| Compound | Symmetry | System | Method | Remark | Result |
|---|---|---|---|---|---|
| VPt3Se6Te2 | P3m1 | +1% uniaxial strain along [11-20] | r2SCAN+D3(BJ) | - | net magnetization 0.1 Bohr magnetons per atom |
| tetragonal Ba2CuInO3S | P4/nmm | - | SCAN+rVV10 | doubtful: the cell isn't fully relaxed | theoretical VBM–CBM gap 0.9 eV |
| trigonal Nb3MoAl2B2 | P3m1 | - | MS-B86bl | - | volume 15 Å3/atom |
| orthorhombic Zr2AuAg | Pmma | - | r²SCAN | - | volume 20 Å3/atom |
| hexagonal HfCuPb | P63/mmc | - | HSE | - | enthalpy of formation -0.1 eV per atom |
| Mg | I4/mmm | - | PBEsol+D3 | - | DOS near E_F (about ±0.2 eV) 0.425 states/eV per atom; average electron speed at the Fermi level 10.39 10⁵ m/s |
| orthorhombic Sr2AuGa | Amm2 | - | GGA-PBEsol | without LO-TO splitting | highest Γ-point phonon frequency 165 cm-1 |
| SrIr2In9 | P6/mmm | -2.4% biaxial strain in the (11-20) plane | r²SCAN | - | lattice parameter a 8.826 angstrom; length of lattice vector c 4.153 angstrom; mass per unit volume 8.726 g/cm^3; mean NN distance 2.821 angstrom; shortest center-to-vertex distance in the Sr coordination polyhedron 3.660 angstrom; d_max from Sr to its first coordination shell 4.567 angstrom |
| tetragonal HfZrO4 | P-4m2 | under biaxial strain of +1.2% in the (001) plane | GGA-PBEsol | - | theoretical VBM–CBM gap 4.0 eV |
| hexagonal Ba2AuNiSb2 | P-6m2 | - | r²SCAN | - | elastic stiffness coefficient c33 73.56 GPa; elastic stiffness coefficient c44 25.97 GPa; Voigt-Reuss-Hill Poisson ratio ν_VRH 0.282; polycrystalline P-wave velocity 3.534 km s⁻¹; shear sound speed (polycrystalline) 1.947 km s⁻¹; elastic Debye temperature θ_D 207.9 K |
| RuPt6Ni | P4/mmm | on the lattice of RuIr6Ni | r²SCAN | - | DOS near E_F (about ±0.2 eV) 1.183 states/eV per atom; near-E_F spin polarization 4.61 %; isotropic shear modulus μ (Hill approximation) 123.1 GPa; Young's modulus (Voigt–Reuss–Hill average) 328.2 GPa; elastic stiffness coefficient c11 458.5 GPa; elastic stiffness coefficient c12 295.2 GPa |
| monoclinic Pt5Cu7 | Cm | fixed Pt5Pd7 cell | GGA-PBEsol | - | theoretical VBM–CBM gap 0.0 eV |
| tetragonal Rb4KNaLi2Te4 | I-42m | - | HSE | - | enthalpy of formation -1.1 eV per atom |
| rhombohedral K2MnGeF6 | R-3 | ε_biax = +2% in the (0001) plane, all other strains zero | PET-OMat-S (machine-learned potential) | - | energy relative to the unstrained structure 5.045 meV/atom; mean in-plane stress (negative in compression) 2.358 GPa |
| rhombohedral CdSnO3 | R32 | - | GGA-PBEsol | doubtful | static ε_r 14 |
| monoclinic C8H20AuF6N4P | C2/m | pressure: 3 GPa | HSE06+D3 | doubtful: the k-points may have missed a band edge, or a crossing of bands | theoretical minimum direct band gap 4.826 eV |